First-principles data

| formula | symmetry | case | method | remark | result |
|---|---|---|---|---|---|
| cubic In2O3 | - | titanium–nitrogen complex (Ti_{In}–N_{O}), lowest formation energy configuration for each q | r2SCAN | not checked against measurements | lowest principal value of the elastic dipole (positive if it expands the crystal) (charge +2, Fermi level at the valence band top) -5.6 eV; middle principal value of the elastic dipole (positive if it expands the crystal) (charge +2, Fermi level at the valence band top) -2.3 eV; highest principal value of the elastic dipole (positive if it expands the crystal) (charge +2, Fermi level at the valence band top) 0.4 eV |
| wurtzite GaN | P63mc | Be on Ga's site next to a vacancy of N, in its lowest form at each charge | DD-r2SCAN | not checked against measurements | lowest principal value of the elastic dipole (positive if it expands the crystal) (charge +2, Fermi level at the valence band top) -2.0 eV; middle principal value of the elastic dipole (positive if it expands the crystal) (charge +2, Fermi level at the valence band top) 5.1 eV; highest principal value of the elastic dipole (positive if it expands the crystal) (charge +2, Fermi level at the valence band top) 9.3 eV |
| 4H-SiC | P63mc | O on C's site next to Si on C's site, in its lowest form at each charge | HSE06 | not checked against measurements | lowest principal value of the elastic dipole (positive if it expands the crystal) (charge 0) 8.8 eV; middle principal value of the elastic dipole (positive if it expands the crystal) (charge 0) 24.6 eV; highest principal value of the elastic dipole (positive if it expands the crystal) (charge 0) 39.8 eV |
| cubic BAs | F-43m | Be on B's site next to interstitial H, in its lowest form at each charge | HSE06 | the pair may not be bound; not checked against measurements | lowest principal value of the elastic dipole (positive if it expands the crystal) (charge -2, Fermi level at the valence band top) 7.8 eV; middle principal value of the elastic dipole (positive if it expands the crystal) (charge -2, Fermi level at the valence band top) 8.9 eV; highest principal value of the elastic dipole (positive if it expands the crystal) (charge -2, Fermi level at the valence band top) 15.7 eV |
| monoclinic ZrO2 | P2_1/c | fluorine–chlorine complex (F_{i}–Cl_{O}), lowest formation energy configuration for each q | DD-r2SCAN | the supercell may bias an open shell's anisotropy; not checked against measurements | lowest principal value of the elastic dipole (positive if it expands the crystal) (charge -1, Fermi level at the valence band top) 10.6 eV; middle principal value of the elastic dipole (positive if it expands the crystal) (charge -1, Fermi level at the valence band top) 14.0 eV; highest principal value of the elastic dipole (positive if it expands the crystal) (charge -1, Fermi level at the valence band top) 18.3 eV |
| wurtzite ZnO | P63mc | Cu on Zn's site next to S on O's site, in its lowest form at each charge | r2SCAN | not checked against measurements | lowest principal value of the elastic dipole (positive if it expands the crystal) (charge +1, Fermi level at the valence band top) 9.6 eV; middle principal value of the elastic dipole (positive if it expands the crystal) (charge +1, Fermi level at the valence band top) 10.3 eV; highest principal value of the elastic dipole (positive if it expands the crystal) (charge +1, Fermi level at the valence band top) 13.6 eV |
| Si | - | silicon–bismuth complex (Si_{i}–Bi_{Si}), lowest formation energy configuration for each q | DD-r2SCAN | - | lowest principal value of the elastic dipole (positive if it expands the crystal) (charge 0) 8.7 eV; middle principal value of the elastic dipole (positive if it expands the crystal) (charge 0) 10.1 eV; highest principal value of the elastic dipole (positive if it expands the crystal) (charge 0) 31.6 eV |
| monoclinic HfO2 | P2_1/c | sulfur–sulfur complex (S_{O}–S_{O}), lowest formation energy configuration for each q | HSE06 | the supercell may bias an open shell's anisotropy; not checked against measurements | lowest principal value of the elastic dipole (positive if it expands the crystal) (charge -1, Fermi level at the valence band top) 1.4 eV; middle principal value of the elastic dipole (positive if it expands the crystal) (charge -1, Fermi level at the valence band top) 24.8 eV; highest principal value of the elastic dipole (positive if it expands the crystal) (charge -1, Fermi level at the valence band top) 32.5 eV |